Within r²SCAN, oxygen vacancy near the GeO2/Ge(001) interface (0.8 Å from interface 2 into the Ge, bonded to 2 Ge atoms) (remark: one site in one model; one charge is only metastable; not converged with the cell's size; the same calculation in HSE06 missed its lab check) is found to have a (0/-1) charge transition level above the Ge VBM of 0.53 eV and a (-1/-2) charge transition level above the Ge VBM of 0.57 eV.
a Ge dangling bond (backed by two Ge and one O) with B in place of the Ge near the interface of Al2O3 on Ge(001) (0.8 Å inside the Ge from interface 1, where its top (001) surface meets Al2O3) was studied in HISS (remark: one site in one model; the defect moves or rebonds away from this site; the same calculation in HSE06 missed its lab check), where its (0/-1) charge transition level above the Ge VBM equals 0.59 eV and its (-1/-2) charge transition level above the Ge VBM equals 0.87 eV.